DFT results

PBEsol ΔSCF on r2SCAN+rVV10 geometries run on clean RuAl(110) surface, surface Ru atom (bonded to 6 Al and 4 Ru, and to N of the adsorbate; 0.1 Å above the adsorbate-free surface's top heavy atom) beside intact adsorbed pyridine, adsorbate coverage of 1.00 per nm² (remark: its lab check passed, but had no case like this; its calibration, in a metal, may not carry over) finished: Ru 3d5/2 core-electron binding energy (CEBE) from EF on a scale anchored to one measured line = 278.90 eV
PBEsol ΔSCF on r2SCAN+rVV10 geometries run on bare Ru(0001) slab, surface Ru atom (bonded to 9 Ru, and to N and Ti of the adsorbate; 0.1 Å above the adsorbate-free surface's top heavy atom; one of 2 alike) beside the adsorbed product of the step Ti(NMe2)4 → Ti(NMe2)3* + NMe2*, adsorbate coverage of 0.99 per nm² (remark: its lab check passed, but had no case like this; the product may have lower forms) finished: Ru 3d5/2 core-electron binding energy (CEBE) from EF on a scale anchored to one measured line = 279.86 eV, EB(Ru 3d5/2) − EB(substrate Ru 3d5/2) = -0.14 eV